DFT results

Within r²SCAN, Ta_Al at the NiAl(110)//Ru(0001) CSL interface (lowest-energy site, 1 solute atom per 0.93 nm², 8:15 coincidence of surface unit cells, 30° in-plane rotation, Ru strained by -0.2% and -2.2%) (remark: an idealized interface, with no sites tried inside the Ru) is found to have a minimum Ta-Ru distance from the solute of 2.40 angstrom, a minimum Ta-Ni distance from the solute of 2.51 angstrom, a minimum Ta-Al distance from the solute of 2.83 angstrom, a Bader charge of the tantalum solute of 1.23 e and a Voronoi cell volume of the Ta solute of 13.2 Å³.